{"compound": "TaSiGe", "space_group": "Fmm2", "experimental value": "TaSiGe (phase not stated): band gap 0 eV (metallic, no gap)", "method": "HSE06", "calculated band gap [eV]": 0.00}
{"compound": "Li3Cs2Br5", "space_group": "C2/m", "method": "r2SCAN", "calculated band gap [eV]": 5.13}
{"compound": "Sc2HfIn", "space_group": "P4/mmm", "system": "(110) surface, 9.2 Å film", "method": "r2SCAN+SOC", "calculated band gap [eV]": 0.00}
{"compound": "In8AsP2Sb5", "space_group": "Cm", "method": "PBEsol", "calculated band gap [eV]": 0.00}
{"compound": "SnCu2Sc2", "space_group": "Cmmm", "system": "(1 1 0) facet, 15.8 Å thick", "method": "HSE06", "calculated band gap [eV]": 0.00}
{"compound": "Zn4Ba3Ge2", "space_group": "C2/m", "system": "(1 1 0) facet, 16.5 Å thick", "method": "HISS", "calculated band gap [eV]": 0.00}
{"compound": "AgLaCaTe3", "space_group": "P2_1/m", "method": "HSE06", "calculated band gap [eV]": 1.19}
{"compound": "CuAs2Se", "space_group": "P3m1", "system": "sheet, 2 layers", "method": "r2SCAN", "calculated band gap [eV]": 0.00}